1. GeO2 (P42/mnm), on the lattice of TiO2: PBE K_0 110 GPa [experiment: unstrained GeO2 (rutile type, P42/mnm): bulk modulus = 250 GPa]
2. CsAu3O2 (P-3m1), -0.75% biaxial strain in the (10-10) plane: PBE softest optical mode frequency at q = 0 (negative if unstable) 20.19 cm⁻¹, direction-averaged optical dielectric constant 4.228, directionally averaged long-wavelength refractive index 2.056
3. Mg5Se2Te3 (R-3m): LDA ΔE_f -1.00 eV/atom
4. ScBN2 (R3m): GW (G₀W₀@PBE) computed energy band gap 3.56 eV